First-principles data

* MgHg4Te5 in #119, temperature: 100: r2SCAN (remark: without scattering by electrons) highest principal lattice thermal conductivity (LTC) at 100 K from an r2SCAN phonon BTE calculation 3.17 W/(m·K), average LTC at 100 K excluding isotope scattering, from r2SCAN Boltzmann transport calculations 2.85 W/(m·K), r2SCAN-BTE κ_l ∥ a at 100 K 3.17 W/(m·K), κ_ph(100 K) parallel to b from the Peierls–Boltzmann equation at the r²SCAN level 3.17 W/(m·K), c-axis κ_lat at 100 K from first-principles Boltzmann transport (r²SCAN) 2.05 W/(m·K)
* calcite LuBO3 in R-3c, temperature: 100: r2SCAN highest principal lattice thermal conductivity (LTC) at 100 K from an r2SCAN phonon BTE calculation 38.86 W/(m·K), average LTC at 100 K excluding isotope scattering, from r2SCAN Boltzmann transport calculations 35.97 W/(m·K), proportion of heat-carrying phonon scattering due to four-phonon interactions in an r2SCAN BTE calculation at 100 K 1.2 %, phonon mean free path at which the normalized cumulative κ_L reaches 0.5 (BTE with r2SCAN, T = 100 K) 308.5 nm, r2SCAN-BTE κ_l ∥ a at 100 K 34.46 W/(m·K), κ_ph(100 K) parallel to b from the Peierls–Boltzmann equation at the r²SCAN level 34.46 W/(m·K)
* Ba3Mn2O8 in R-3m, temperature: 100, grain: 150: r2SCAN (remark: without scattering by spins) highest principal lattice thermal conductivity (LTC) at 100 K from an r2SCAN phonon BTE calculation 3.19 W/(m·K), average LTC at 100 K excluding isotope scattering, from r2SCAN Boltzmann transport calculations 2.72 W/(m·K), r2SCAN-BTE κ_l ∥ a at 100 K 2.47 W/(m·K), κ_ph(100 K) parallel to b from the Peierls–Boltzmann equation at the r²SCAN level 2.47 W/(m·K), c-axis κ_lat at 100 K from first-principles Boltzmann transport (r²SCAN) 3.19 W/(m·K)
* MgBeTe2 in I-42d, temperature: 100: r²SCAN+rVV10 highest principal lattice thermal conductivity (LTC) at 100 K from an r2SCAN phonon BTE calculation 56.44 W/(m·K), average LTC at 100 K excluding isotope scattering, from r2SCAN Boltzmann transport calculations 78.80 W/(m·K), proportion of heat-carrying phonon scattering due to four-phonon interactions in an r2SCAN BTE calculation at 100 K 2.2 %, phonon mean free path at which the normalized cumulative κ_L reaches 0.5 (BTE with r2SCAN, T = 100 K) 676.5 nm, r2SCAN-BTE κ_l ∥ a at 100 K 56.44 W/(m·K), κ_ph(100 K) parallel to b from the Peierls–Boltzmann equation at the r²SCAN level 56.44 W/(m·K)